DFT results

| formula | system | method | remark | charge state with minimum formation energy at the ZnO VBM [e] | q(EF = E_CBM), ZnO [e] |
|---|---|---|---|---|---|
| Sn on Zn's site with added H near the interface of amorphous Al2O3 on ZnO(11-20) | 2.3 Å into the ZnO from interface 1 | HSE06 | one site in one model; shallow levels aren't counted | 3 | 1 |